Simulation summary

Ti2Rh (Cmcm) by BEEF-vdW → density of states within about 0.4 eV of the Fermi energy 0.988 states/eV per atom